DFT results

r²SCAN predicts that Ag2HgO2 in P4_32_12, #96 has an electron effective mass for density of states calculations of 1.2 m_0, a Nc at 300 K of 3.3e+19 cm^-3, an energy separation to the next conduction band of 1.65 eV, a hole effective mass of 2.9 m_0, a hole DOS effective mass of 3.5 m_0 and a Nv at 300 K of 1.6e+20 cm^-3.